DFT results

Calculations on the (010) surface plane of SrCa4O5 in No. 12 (d_slab = 6.8 Å) with HISS (remark: doubtful: it includes the strain energy of another functional's geometry) yield a surface energy of 1.53 J/m2.
With PET-OMat-S+D3(BJ) (machine-learned potential), we obtain for Sn2SSe3 in No. 2 an atomic volume of 25.0 Å³/atom.
Calculations on Li substituting for Mg in MgYAlGe2 in P3m1 (11.1% Li) with HSE06 hybrid DFT yield an average DOS within approximately ±0.4 eV of the Fermi level of 0.112 states/eV per atom.
Calculations on In substituting for Si (site 6 of 6) in PdSi3P2 in P1 (1 in 18) with DFT-LDA yield a computed ε(lowest unoccupied) − ε(highest occupied) of 0.000 eV.
With PET-OMat-S (machine-learned potential), we obtain for Sc4GeN3 in No. 194 a formation enthalpy of -1.67 eV/atom.
With DFT (PBEsol), we obtain for ScHf2N3 in No. 164 an average DOS within approximately ±0.4 eV of the Fermi level of 0.268 states/eV per atom.
Calculations on the (10-10) surface plane of Rh2In2Sn in No. 164 (d_slab = 11.5 Å) with DFT-LDA (remark: doubtful: it includes the strain energy of another functional's geometry) yield a surface energy of 1.61 J/m2.
Calculations on a thin film exposing the (110) face of Ni3InAl2 (thickness t ≈ 8 Å (ordered-cell indices), Ga substitution at the outermost Al sites) with r2SCAN meta-GGA yield an average DOS within approximately ±0.2 eV of the Fermi level of 0.500 states/eV per atom.
Calculations on lutetium on the vanadium site in A15-type V3Ge (1/24 substitution) with DFT (PBEsol) yield an average DOS within approximately ±0.4 eV of the Fermi level of 1.202 states/eV per atom.
With DFT-LDA, we obtain for neutral interstitial germanium in potassium trichlorogermanate in No. 2 (calculated in a cell of 30 atoms) a computed largest gap near EF of 1.788 eV and a computed ε(lowest unoccupied) − ε(highest occupied) of 1.788 eV.
With vdW-DF2, we obtain for a sheet of ZrTiSe2Te2 in Pm (2 layers) an average DOS within approximately ±0.2 eV of the Fermi level of 0.284 states/eV per atom.
Calculations on the (100) surface plane of Zr2Co2Au in No. 127 (d_slab = 10.3 Å) with DFT-LDA yield an average DOS within approximately ±0.2 eV of the Fermi level of 1.104 states/eV per atom.
With HSE06 hybrid DFT, we obtain for the (010) surface plane of Sn5Se6 in No. 12 (d_slab = 6.1 Å) (remark: doubtful: it includes the strain energy of another functional's geometry) a surface energy of 0.54 J/m2.
Calculations on KReCl6 in No. 225 with SevenNet-0 (machine-learned potential) yield an arithmetic mean of the Voigt and Reuss shear moduli of 3.46 GPa, an E_VRH of 9.08 GPa, an elastic modulus C11 of 19.97 GPa, an elastic modulus C12 of 2.02 GPa, an elastic modulus C44 of 1.60 GPa and a maximum zone-centre vibrational frequency of the computational cell of 334.2 cm⁻¹.
With HSE06+D3(BJ), we obtain for a two-dimensional structure of VSb3Se8 in No. 166 (2-layer slab) (remark: doubtful) an average DOS within approximately ±0.2 eV of the Fermi level of 0.115 states/eV per atom and a spin polarization P close to the Fermi level of -98.12 %.
With r²SCAN+D3(BJ), we obtain for zinc on the gold site (site 4 of 5) in Sr4Au5Ge3 in No. 8 (1/15 substitution) an average DOS within approximately ±0.4 eV of the Fermi level of 0.302 states/eV per atom.
Calculations on the (110) surface of MgIr2In in Fm-3m (8.9 Å film) with optB88-vdW (remark: doubtful) yield an average DOS within approximately ±0.2 eV of the Fermi level of 0.692 states/eV per atom.
With r2SCAN meta-GGA, we obtain for BaSrH2Br4 in No. 6 a ρ of 3.985 g/cm3, a mean nearest-neighbour distance of 2.478 angstrom, an a-axis lattice constant of 5.989 angstrom, a lattice parameter b of 4.862 angstrom, a c-axis lattice parameter of 8.243 angstrom and a lattice angle β of the conventional cell of 108.4 °.
Calculations on silicon on the carbon site in Zr8C3N4O in No. 166 (1/6 substitution) with HISS yield an average DOS within approximately ±0.4 eV of the Fermi level of 0.222 states/eV per atom.
With rVV10, we obtain for MgFeIr2 in No. 225 a computed Eg of 0.00 eV.
With N12-SX, we obtain for Mg14Ge5O24 in No. 55 a computed largest gap near EF of 5.826 eV and a computed ε(lowest unoccupied) − ε(highest occupied) of 5.826 eV.
With r²SCANh, we obtain for B4As3P in No. 215 a median optical transition energy of 6.586 eV.
Calculations on CuHg2AlSe4 in Pmn21 with r2SCAN meta-GGA yield a ρ of 6.617 g/cm3, a mean nearest-neighbour distance of 2.472 angstrom, an a-axis lattice constant of 8.197 angstrom, a lattice parameter b of 7.225 angstrom, a c-axis lattice parameter of 6.844 angstrom and an average distance from Se to its 4 nearest neighbors of 2.551 angstrom.
Calculations on the neutral silver vacancy (site 3 of 3) in Ag5Al3 in No. 12 (calculated in a cell of 24 atoms) with r2SCAN meta-GGA yield an average DOS within approximately ±0.4 eV of the Fermi level of 0.252 states/eV per atom.